amorphous Ga2O3, O atom (bonded to 3 Ga; 3.15 Å from the defect) at interstitial H (charge -1; as a hydroxyl; nearest metals Ga at 2.5 Å, Ga at 2.5 Å, Ga at 2.8 Å, Ga at 3.0 Å and Ga at 3.0 Å); r2SCAN (remark: such values missed their lab check; a learned potential made the glass; metals trap two of the electrons, and in HSE06 such forms are almost never as stable as charge +1; includes a lasting rearrangement of the glass); quadrupole coupling C_Q of ¹⁷O 5.56 MHz; field-gradient asymmetry η 0.35
amorphous In-Ga-Zn oxide (In:Ga:Zn = 1:3:2), O atom (bonded to 1 In, 1 Ga and 2 Zn at 1.98 to 2.07 Å), defect-free, quenched sample 7; r2SCAN (remark: such values missed their lab check; a learned potential made the glass; the sign means little, as η is near 1); quadrupole coupling C_Q of ¹⁷O -1.83 MHz; field-gradient asymmetry η 1